DFT results

Within r2SCAN meta-GGA, Co substituting for Al at the Σ5 (310)[001] symmetric tilt grain boundary in NiAl with the CsCl structure (Al-site substitution at the site of greatest compression, GB area per solute 0.78 nm²) (remark: not checked against measurements) is found to have a solute segregation energy, referenced to a substitutional site in bulk NiAl (negative values favour segregation) of 0.09 eV.